Calculated properties

At the PBEsol+DMFT level, Ta4TiC5 in Immm shows a largest lasting moment of a d shell in the paramagnet of 0.055 μB, a largest instantaneous moment of a d shell of 1.512 μB and a mass enhancement of the quasiparticles of 1.019.